Computed values

Compound	Space group	System	Method	Remark	Result
clean Ru(0001) surface	-	band of the antisymmetric C-H stretch of CH3 bonded to three Ru (2 modes per cell) at the reacting site before the step Me* → CH2* + H* (earlier: Me is adsorbed alone), in-plane cell area of 1.0 nm²	r²SCAN+rVV10	such values missed their lab check in r2SCAN+rVV10	intensity-weighted mean harmonic frequency 2839 1/cm; anharmonic frequency (Morse estimate) 2693 1/cm; harmonic band position after H → D exchange 2095 1/cm
hydroxylated monoclinic HfO2(-111), with 2.3 terminal OH and 2.3 bridging OH per nm²	-	band of the bend of OH bonded to two Hf (mixed with the symmetric Hf-O stretch of OH bonded to two Hf; the 6th highest in wavenumber of 6 such; one mode per cell) at the reacting site after the step O-H* + TaCl5 → O-TaCl4* + HCl, 1.3 nm² cell	r²SCAN+rVV10	such values missed their lab check in r2SCAN+rVV10; the product may have lower forms; less sure, as it couples to atoms that were held	harmonic vibrational frequency 560 1/cm
zinc-blende GaP	F-43m	Cd on Ga's site next to Si on Ga's site, charge 0, Cs symmetry, local vibrational mode: the 3rd highest of 3	RPBE at r²SCAN's lattice	-	harmonic mode frequency ω (64-site supercell, Brillouin zone sampled at one point) 451 1/cm
zinc-blende ZnTe	-	H interstitial defect complexed with a Te vacancy defect (H_i–Vac_Te), charge +1, C2v symmetry, local vibrational mode: the highest of 4 found about its light atoms, an asymmetric Zn-H-Zn stretch	RPBE at r²SCAN's lattice	rough, as the stretch pulls hard on its neighbours	harmonic mode frequency ω (64-site supercell, Brillouin zone sampled at one point) 1106 1/cm
alpha-calcium difluoride	-	interstitial F complexed with O on the F site (F_i–O_F), charge -1, C3v symmetry, local vibrational mode: the 2nd highest of 3, 2-fold degenerate	RPBE at r²SCAN's lattice	may lie within the host's longitudinal optical band	harmonic frequency 463 1/cm
hydroxylated alpha-Al2O3 (0001) carrying 15.3 × 10¹⁴ bridging OH/cm²	-	band of the O-H stretch of hydrogen-bonded OH bonded to two Al and Zn (the higher in wavenumber of 2 such; one mode per cell) at the reacting site after the step O-SiMe3* + ZnEt2 → O-ZnEt* + SiMe3Et (earlier: SiMe3(NMe2) binds at O-H and loses NMe2 as HNMe2), in-plane cell area of 1.4 nm²	rev-vdW-DF2	such values missed their lab check in r2SCAN+rVV10; the product may have lower forms	harmonic vibrational frequency 3430 1/cm
α-cristobalite SiO2(101) slab bearing 4.9 NH2 per square nanometer of surface	-	band of the wag of NH2 bonded to Hf and Si (mixed with the rock of NH2 bonded to Si; Si-N stretch of NH2 bonded to Si; the lower in wavenumber of 2 such; one mode per cell) at the reacting site after the step N-H* + HfCl4 → N-HfCl3* + HCl, in-plane cell area of 1.6 nm²	rev-vdW-DF2	such values missed their lab check in r2SCAN+rVV10; one of several forms of this termination; the product may have lower forms	harmonic vibrational frequency 884 1/cm
amorphous InGaZnO4 with a surface OH density of 6.9 nm⁻²	-	band of the O-H stretch of hydrogen-bonded OH bonded to Ga and In (one mode per cell) at the reacting site after the step O-H* + AlMe3 → O-AlMe2* + CH4, in-plane cell area of 1.2 nm²	rev-vdW-DF2	such values missed their lab check in r2SCAN+rVV10; one small patch, and a learned potential made the glass; the product may have lower forms	harmonic vibrational frequency 3286 1/cm
amorphous Si3N4 with 4.3 NH2/nm² and 4.3 NH/nm²	-	band of the antisymmetric N-H stretch of NH2 bonded to Si (the lower in wavenumber of 2 such; one mode per cell) at the reacting site before the step N-H* + Hf(NMe2)4 → N-Hf(NMe2)3* + HNMe2, in-plane cell area of 1.2 nm²	r²SCAN+rVV10	such values missed their lab check in r2SCAN+rVV10; one small patch, and a learned potential made the glass	harmonic vibrational frequency 3566 1/cm; anharmonic frequency (Morse estimate) 3409 1/cm; harmonic band position after H → D exchange 2626 1/cm
clean Cu(111) surface	-	band of the symmetric Ru-C stretch of CH bonded to two C and Ru (one mode per cell) at the reacting site after the step RuCp2 → Ru(C5H5)* + C5H5*, in-plane cell area of 0.9 nm²	r²SCAN+rVV10	such values missed their lab check in r2SCAN+rVV10; the product may have lower forms	harmonic vibrational frequency 382 1/cm; harmonic band position after H → D exchange 364 1/cm
clean Mo(110) surface	-	band of the symmetric C-H stretch of CH3 bonded to O (one mode per cell) at the reacting site before the step OMe* → H2C=O* + H* (earlier: OMe is adsorbed alone), in-plane cell area of 1.1 nm²	PBEsol	such values missed their lab check in r2SCAN+rVV10	harmonic vibrational frequency 2932 1/cm
otherwise clean Si(111)-2×2 with adatoms	-	band of the bend of GeH bonded to three Si (mixed with the bend of SiH bonded to four Si; 2 modes per cell) at the reacting site before the step H* + H* → H2(g) (at an adatom and the nearest rest atom (Si-H and Ge-H)), in-plane cell area of 1.5 nm²	r²SCAN+rVV10	-	intensity-weighted mean harmonic frequency 580 1/cm; harmonic band position after H → D exchange 420 1/cm
TiN(111), with a full layer of O in the places of the next N, and H on one O in three	-	band of the O-H stretch of hydrogen-bonded OH bonded to three Ti (the higher in wavenumber of 2 such; one mode per cell) at the reacting site after the step O-H* + MoO2Cl2 → O-MoO2Cl* + HCl, 0.9 nm² cell	PBEsol	such values missed their lab check in r2SCAN+rVV10; an idealized termination; the product may have lower forms	harmonic vibrational frequency 3228 1/cm
hexagonal gallium mononitride	-	S on the N site complexed with Fe on the Ga site (SN–FeGa), charge 0, Cs symmetry, local vibrational mode: the highest of 3, mainly a stretch of Ga-S, in a phonon gap	PBEsol at r²SCAN's lattice	its lab check passed, but had no case like this	harmonic frequency 406 1/cm
zinc-blende InP	F-43m	Be on In's site next to Si on In's site, charge 0, Cs symmetry, local vibrational mode: the 3rd highest of 12 found about its light atoms	HSE06 at r²SCAN's lattice	further local modes may be missing; the cell may be too small	harmonic mode frequency ω (64-site supercell, Brillouin zone sampled at one point) 416 1/cm
diamond-cubic Ge	Fd-3m	Sn on Ge's site next to interstitial Li, at the measured lattice, charge +1, C2v symmetry, local vibrational mode: the 2nd highest of 3	RPBE	-	harmonic mode frequency ω (64-site supercell, Brillouin zone sampled at one point) 365 1/cm
2H-moly disulfide	P6_3/mmc, no. 194	Se on the S site complexed with O on the S site (SeS–OS), 2H polytype, at the measured lattice, charge 0, C1 symmetry, local vibrational mode: the 2nd highest of 4	PBEsol	may lie within the host's longitudinal optical band	harmonic frequency 489 1/cm
hydroxylated bixbyite Y2O3(111) surface with 3.1 bridging OH/nm²	-	band of the O-H stretch of OH bonded to three Y (2 modes per cell) at the reacting site before the step O-H* + MoO2Cl2 → O-MoO2Cl* + HCl, in-plane cell area of 1.9 nm²	r²SCAN+rVV10	such values missed their lab check in r2SCAN+rVV10	intensity-weighted mean harmonic frequency 3810 1/cm; anharmonic frequency (Morse estimate) 3623 1/cm; harmonic band position after H → D exchange 2773 1/cm
H/Si0.5Ge0.5(100)-(2×1) with two H per dimer (one on each atom)	-	band of the bend of SiH bonded to three Ge (2 modes per cell) at the reacting site before the step Si-H* + Hf(NEtMe)4 → Si-Hf(NEtMe)3* + HNEtMe, in-plane cell area of 1.2 nm²	r²SCAN+rVV10	one random arrangement of the alloy	intensity-weighted mean harmonic frequency 610 1/cm; harmonic band position after H → D exchange 454 1/cm
c-diindium trioxide	-	Zn on the In site complexed with N on the O site (ZnIn–NO), charge +4, C1 symmetry, local vibrational mode: the 3rd highest of 4 found about its light atoms	RPBE at r²SCAN's lattice	its lab check passed, but had no case like this; the defect has a further local mode, which wasn't calculated	harmonic frequency 772 1/cm
hydroxylated (0001) surface of hexagonal La2O3 with 10.0 OH groups per square nanometer	-	band of the bend of OH bonded to Hf and La (mixed with the bend of OH bonded to three La; one mode per cell) at the reacting site after the step O-H* + O-HfCl3* → (O)2HfCl2* + HCl (earlier: HfCl4 binds at O-H and loses Cl as HCl), in-plane cell area of 1.2 nm²	r²SCAN+rVV10	such values missed their lab check in r2SCAN+rVV10; one of several forms of this termination; the product may have lower forms	harmonic vibrational frequency 646 1/cm; harmonic band position after H → D exchange 482 1/cm
Si0.25Ge0.75(001)-2×1:H (termination intact outside the reaction site)	-	band of the wag of BH2 bonded to two Si (one mode per cell) at the reacting site after the step B2H6(g) → BH3* + BH3(g) (at the two atoms of one dimer (bare Si and bare Si)), in-plane cell area of 2.5 nm²	rev-vdW-DF2	the product may have lower forms	harmonic vibrational frequency 725 1/cm
cubic zinc monoselenide	-	In on the Zn site complexed with Al on the Zn site (InZn–AlZn), charge 0, Cs symmetry, local vibrational mode: the 3rd highest of 3	PBEsol at r²SCAN's lattice	-	harmonic mode frequency ω (64-site supercell, Brillouin zone sampled at one point) 268 1/cm
rhombohedral lanthanum aluminium oxide	-	H interstitial defect complexed with F on the O site (H_i–F_O), charge 0, C1 symmetry, local vibrational mode: the 2nd highest of 3	PBEsol at r²SCAN's lattice	-	harmonic mode frequency ω (80-site supercell, Brillouin zone sampled at one point) 1322 1/cm
W(110)-(2×1)-O surface, 0.5 ML O in threefold hollows	-	band of the rock of CH3 bonded to N (the 2nd highest in wavenumber of 3 such; one mode per cell) at the reacting site after the step SiMe3(NMe2) → SiMe3* + NMe2*, in-plane cell area of 1.1 nm²	rev-vdW-DF2	such values missed their lab check in r2SCAN+rVV10; the product may have lower forms	harmonic vibrational frequency 1114 1/cm
monoclinic ZrO2	P21/c	Si on Zr's site next to Si on Zr's site, charge 0, C1 symmetry, local vibrational mode: the 2nd highest of 3	RPBE at r²SCAN's lattice	its lab check passed, but had no case like this	harmonic mode frequency ω (72-site supercell, Brillouin zone sampled at one point) 861 1/cm
wurtzite aluminium nitride	P6_3mc, no. 186	N vacancy defect complexed with C on the N site (VN–CN), charge +2, Cs symmetry, local vibrational mode: the only one	RPBE at r²SCAN's lattice	may lie within the host's longitudinal optical band	harmonic frequency 908 1/cm
zincite (zinc monoxide)	-	Si on the Zn site complexed with Ag on the Zn site (SiZn–AgZn), charge +2, C1 symmetry, local vibrational mode: the 2nd highest of 4	r2SCAN	its lab check passed, but had no case like this	harmonic frequency 821 1/cm; harmonic vibrational frequency with silicon-30 substituted for the defect's silicon-28 atom 809 1/cm; harmonic wavenumber after ¹⁶O → ¹⁸O isotopic substitution of one oxygen atom 1.67 Å from the defect's silicon 807 1/cm
zinc-blende gallium monoarsenide	-	Zn on the Ga site complexed with B on the Ga site (ZnGa–BGa), charge -1, Cs symmetry, local vibrational mode: the 2nd highest of 3	RPBE at r²SCAN's lattice	-	harmonic mode frequency ω (64-site supercell, Brillouin zone sampled at one point) 513 1/cm